Simulation summary

1. NaCuMnSe<sub>2</sub> (Cm), neutral Se-on-Cu antisite (Se<sub>Cu</sub>), 30-atom supercell, referenced to the pure elements: MACE-MPA-0 (machine-learned potential) defect formation energy 0.95 eV